| formula | space group | functional | result |
|---|---|---|---|
| Fe2CoZn | P4/mmm | r²SCAN | cell volume per atom 11.8 Å3/atom |
| BaCu2Si2 (barium copper silicide) | #139 | r²SCAN | CIELAB lightness 69; CIELAB red-green coordinate a* 3; b* value 1; chroma (C*ab) 3 |